Computed values

1. amorphous form of InGaZnO4, O atom (bonded to 3 In and 1 Zn; 3.04 Å from the defect) at an O vacancy holding one H (charge +1; as H on metal; the missing O was bonded to 1 In, 1 Ga and 1 Zn; nearest metals Ga at 1.8 Å, Zn at 2.1 Å, In at 2.4 Å, Zn at 3.0 Å and Ga at 3.5 Å): r²SCAN (remark: not checked against measurements; a learned potential made the glass; includes a lasting rearrangement of the glass; without the cell's charged background, about 0.2 eV higher per unit of positive charge; with the core hole its sign may differ) ΔEB(O 1s, initial state) with respect to the pristine-film O average 0.43 eV, initial-state oxygen 1s core-electron binding energy minus that of the same atom without the defect 0.17 eV